Computed values

Zr4NiBi2 [I4/mcm], (101) surface, 4.6 Å film / PBEsol / work function: 3.91 eV
BaAg5Zn2 [Immm], (100) surface, 10.4 Å film / HSE06 / calculated energy gap: 0.00 eV
rhombohedral TiVO3 [R32], Ti_V⁰, 40-atom cell, chemical potentials of the pure elements / PBEsol (remark: not the ground state) / E_f: -1.77 eV
monoclinic ordered Sn0.5Si0.5O2 [Pc] / r2SCAN / density ρ: 3.326 g/cm3 / mean distance to the closest neighbouring atom: 1.727 angstrom / unit-cell edge length a: 5.338 angstrom / b-axis length: 7.632 angstrom / cell length c: 5.167 angstrom / β (conventional cell): 90.66 degrees
monoclinic Ni2CuAl4 [C2/m], Fe_Ni (site 2 of 2), with 12.5% iron / PBEsol / unit-cell edge length a: 4.081 angstrom / b-axis length: 4.082 angstrom / cell length c: 21.86 angstrom / mean dopant-site bond length (CN = 8): 2.465 angstrom / volumetric strain based on volume per atom: -0.236 %
Ca3NiAl3Si2 [P-62m], (10-10) surface, 11.8 Å film / BLYP (remark: doubtful: it includes the strain energy of another functional's geometry) / E_surf: 0.81 J/m2
Ba2UMnS5O [I4mm] / SOGGA / net spin moment: 0.50 Bohr magnetons per atom
orthorhombic AgTlS(010) slab [Pnma], film thickness 6.5 Å / PBEsol / mean distance to the closest neighbouring atom: 2.591 angstrom / film thickness (nucleus to nucleus): 4.717 angstrom / minimum nearest-neighbour distance: 2.378 angstrom
trigonal KMnSbCl6 [P312], K_i⁰, supercell of 27 atoms / HLE16 / M_tot per cell: 14 μB / largest local magnetic moment (spin contribution): 4.649 μB
PtNi2 [I41/amd], (001) surface, 16.5 Å film / r2SCAN / electronic density of states near the Fermi level (within about 0.2 eV): 1.104 states/eV per atom / spin polarization ratio near the Fermi energy: -74.13 % / largest local magnetic moment (spin contribution): 0.928 μB
orthorhombic CaMoO3 [Pnma] / LDA / electronic density of states near the Fermi level (within about 0.4 eV): 0.514 states/eV per atom
tetragonal Hf3NbCN2(100) slab [I4mm], film thickness 4.5 Å / PBEsol / E_surf: 1.80 J/m2